Simulation summary

Ga3Al5PAs7 (space group Pm), -0.8% uniaxial strain along [001]; r²SCAN; atomic volume: 22.4 Å³ per atom
Hf2GeSiO8 (space group P-4m2), +1% biaxial strain in the (001) plane; mBJ; calculated band gap: 4.21 eV